Calculated properties

Formula	Space group	System	Functional	Remark	A_iso(¹H) [MHz]	Electron–nuclear dipolar coupling A_dip of ¹H (A∥ = A_iso + 2A_dip) [MHz]	Spin-up minus spin-down electron count in the atom's Voronoi cell [electrons]
hafnium zirconate	#7	La_{Zr}–H_{i} complex, polar orthorhombic phase, Hf and Zr in alternate (001) planes, charge -1, spin 1/2, about C1 symmetry, nucleus: H with 1 O at 0.97 Å, 1 Hf at 2.36 Å, 1 Zr at 2.43 Å and 1 La at 2.94 Å, part of the defect, 2.43 Å from the atom with the most spin	r2SCAN on HSE06 geometries	this charge is never the stable one	4.74	2.14	0.005
hafnium(IV) silicate	#141	Y_{Hf}–H_{i} complex, charge -1, spin 1/2, about C1 symmetry, nucleus: H with 2 Si at 1.87 to 1.97 Å, 4 O at 1.90 to 2.11 Å and 1 Y at 2.71 Å, part of the defect and with the most spin	PBEsol on HSE06 geometries	this charge is never the stable one	1079	-4.32	0.540
ZrSiO4	I41/amd	F on O's site next to interstitial H, charge -1, spin 1/2, about C1 symmetry, nucleus: H with 1 Si at 1.46 Å, part of the defect, 2.7 Å from the atom with the most spin	DD-PBE0 on HSE06 geometries	-	-7.96	6.26	0.048
zinc-blende GaP	F-43m	Si on Ga's site next to interstitial H, charge +1, spin 1/2, about C3v symmetry, nucleus: H with 1 P at 1.62 Å and 1 Si at 1.63 Å, part of the defect, 1.62 Å from the atom with the most spin	PBEsol on HSE06 geometries	this charge is never the stable one	-23.4	22.6	0.140